SbPO₄ (P2₁/m)
functional: r2SCAN+rVV10
lowest zone-centre optical mode frequency: 60 1/cm
maximum zone-center phonon frequency with LO-TO splitting: 1195 1/cm

PbTlTeI (Cmc2₁)
functional: r2SCAN+rVV10
lowest zone-centre optical mode frequency: 18 1/cm
maximum zone-center phonon frequency with LO-TO splitting: 126 1/cm
mean polar phonon frequency: 34 1/cm

NaAlSe2 (I-42d)
functional: r2SCAN+rVV10
lowest zone-centre optical mode frequency: 62 1/cm
maximum zone-center phonon frequency with LO-TO splitting: 421 1/cm
mean polar phonon frequency: 139 1/cm

LiNa₂PO₄ (I-4)
functional: r2SCAN+rVV10
lowest zone-centre optical mode frequency: 90 1/cm
maximum zone-center phonon frequency with LO-TO splitting: 1111 1/cm

Th₂PoTe (Fm-3m)
functional: r²SCAN
lowest zone-centre optical mode frequency: 93 1/cm
ω_max(Γ) without LO-TO splitting: 111 1/cm

PtK₃H₆ (P-3m1)
functional: GGA-PBEsol
lowest zone-centre optical mode frequency: 70 1/cm
ω_max(Γ) without LO-TO splitting: 1987 1/cm
ν(H) for oscillation in unison with its own images: 1213 1/cm

PbO (P2₁/m)
functional: r2SCAN+rVV10
lowest zone-centre optical mode frequency: 37 1/cm
maximum zone-center phonon frequency with LO-TO splitting: 516 1/cm

K2AgAs3Se6 (P21/c)
functional: r2SCAN+rVV10
lowest zone-centre optical mode frequency: 23 1/cm
maximum zone-center phonon frequency with LO-TO splitting: 282 1/cm